Within r2SCAN meta-GGA, (Zn, Zr)-codoped Al₀.₇₅Sc₀.₂₅N in the rocksalt structure (2.08% and 2.08% of cation sites, respectively) (stress-free, one quasi-random Al34Sc12ZrZnN48 cell) (remark: the same calculation in r2SCAN+rVV10 missed its lab check) is found to have an energy relative to the wurtzite phase of 210.6 meV per formula unit.
Within HSE06 hybrid DFT, a Ni dopant on a Cd site in CdTe (remark: this method missed its lab check) is found to have a highest stable charge of 0.00 e and a lowest stable charge of -1 e.
A La dopant on a Hf site adjacent to the F interstitial in monoclinic HfO₂ (charge -2, atom: O with 2 Hf at 2.00 to 2.09 Å, 1 La at 2.35 Å, 1 F at 2.38 Å and 1 O at 2.39 Å, 2.3 Å from the defect) was studied in r²SCAN ΔSCF (remark: such values missed their lab check), where its core-level O 1s binding-energy shift (relative to the same site in the perfect crystal) equals -1.13 eV, its core-level O 1s binding-energy shift (relative to the mean over O's sites in the perfect crystal) equals -1.38 eV, its initial-state part of the O 1s shift (relative to the same site in the perfect crystal) equals -1.05 eV and its final-state (screening) part of the O 1s shift (relative to the same site in the perfect crystal) equals -0.08 eV.
one F atom on free-standing graphene with a four-atom hole (one C and its three neighbours) whose 6 rim atoms each carry one H (where it lands) was studied in rev-vdW-DF2 on r²SCAN+rVV10 geometries, where its net spin moment equals 1 μB.
Within rev-vdW-DF2, the band of the Si-C stretch of CH3 bonded to Si (one mode per cell) at the reacting site after the step Ga(CH3)3(g) → Ga(CH3)2* + CH3* (at two bonded surface atoms (bare Si and bare Si)) on (110)-oriented silicon with hydrogen surface termination outside the reaction site (1.3 nm² cell) (remark: the product may have lower forms) is found to have a mean length of the stretching bonds of 1.904 Å.
An O atom (of a hydroxyl; neighbours In at 2.18 Å (which has 6 O), In at 2.35 Å (6 O), In at 2.36 Å (6 O); H at 0.974 Å; 0.97 Å from the defect) at interstitial H (charge +1; as a hydroxyl; nearest metals In at 2.7 Å, In at 2.8 Å, In at 2.9 Å, In at 2.9 Å and In at 3.0 Å) in amorphous In-Ga-Zn oxide (In:Ga:Zn = 2:3:1) was studied in r²SCAN with a full core hole (remark: such values missed their lab check; a learned potential made the glass), where its shift of the onset of the O K-edge absorption (relative to the same atom without the defect) equals 2.33 eV and its shift of the centroid of the O K-edge absorption (relative to the same atom without the defect) equals 1.06 eV.
Within r2SCAN meta-GGA, hafnium interstitial in amorphous W₃₆Si₁₄N₅₀ (relaxed from the largest voids, mean over sites) (remark: this method missed its lab check; a learned potential made the glass; single hops understate the barrier to diffusion) is found to have a barrier of the easiest single hop of 2.67 eV.
An ordered monolayer of the thiol C6H5F9S (R-SH → RS* + H*, R = 1H,1H,2H,2H-perfluorohexyl, H* on a surface anion) on bare wurtzite ZnO(10-10) (2.39 molecules per nm², 2 per cell) was studied in rev-vdW-DF2, where its number of gauche bonds in the tails equals 0 per cell, its mean number of bonds to the surface equals 2 per molecule and its mean bond length from the molecule's S to the surface's Zn equals 2.40 Å.
Within HSE06 on r²SCAN geometries, an O atom (bonded to 3 Ga; 3.35 Å from the defect) at interstitial H (charge +1; as a hydroxyl; nearest metals Ga at 2.4 Å, Zn at 2.5 Å, Ga at 3.0 Å, Ga at 3.1 Å and Ga at 3.2 Å) in amorphous Ga-Zn mixed oxide with a molar Ga-to-Zn ratio of 5:1 (remark: such values missed their lab check; a learned potential made the glass) is found to have a quadrupole coupling C_Q of ¹⁷O of 4.44 MHz.
penetration of atomic sulfur into the silicon-terminated (110) surface of Mo₃Si (1.5 S atoms/nm², from its most stable site up to 2.15 Å deep to that 2.15 to 4.3 Å deep) was studied in RPBE on rescaled rev-vdW-DF2 geometries (remark: not checked against measurements; a host atom moved far off its site; metastable, as a structure with a displaced host atom lies lower), where its overall barrier (without zero-point energy) equals 2.51 eV.
A Bi dopant on an Al site in tetragonal ordered Ga₀.₅Al₀.₅Sb [#115] (an ordered alloy) was studied in r²SCAN+rVV10 with HSE06 band edges, where its lowest stable charge equals 0.00 e.
Within rev-vdW-DF2, the band of the twist of NH2 bonded to Hf and Si (mixed with the wag of NH2 bonded to Hf and Si; rock of CH3 bonded to N; one mode per cell) at the reacting site after the step N-H* + Hf(NMe2)4 → N-Hf(NMe2)3* + HNMe2 on β-Si₃N₄(101̄0) (NH₂: 4.5 nm⁻², NH: 4.5 nm⁻²) (1.3 nm² cell) (remark: such values missed their lab check in r2SCAN+rVV10; the product may have lower forms) is found to have a harmonic wavenumber of 1063 cm-1.